crystal, symmetry, system, theory, remark, maximum zone-center phonon frequency (no LO-TO splitting) [cm-1]
WMo2, P-3m1, +3.6% biaxial strain parallel to (0001), PET-OMat-S (machine-learned potential), without LO-TO splitting, 202